Computed values

formula; symmetry; system; theory; result
GaAl3As2P2; Pm; neutral As vacancy (VAs) (next to 4 Al), cell size N_atoms = 32; LAK; "net spin moment of the cell 1 μB; largest spin moment on one atom 0.068 μB"
BaSrCu2Si2; P-3m1; (11-20) surface, 8.2 Å film; SG4; work function 3.02 eV
TiW4; I4/m; (110) surface, 5.0 Å film; EAM (force field); surface energy 3.18 J/m2
KZnP; -; (11-20)-oriented film, slab thickness of about 8 Å; DFT-LDA; ionization energy 3.96 eV
K2HgGeSe4; I-42m; (100) face, 7.9 Å thick film; GW (G0W0@PBEsol); calculated smallest direct gap 3.893 eV
In2Al4PAs5; Cm; Si substituting for As (site 3 of 5), 1 in 15; TM; "calculated widest gap near the Fermi level 1.058 eV; calculated gap between filled and empty levels 0.000 eV"
Ti5Tl3; Cmmm; -; r2SCAN meta-GGA; net moment 0.15 μB/atom
Cu2HfS3; P21/m; (010) face, 3.6 Å thick film; DFT (PBEsol); electron affinity 4.27 eV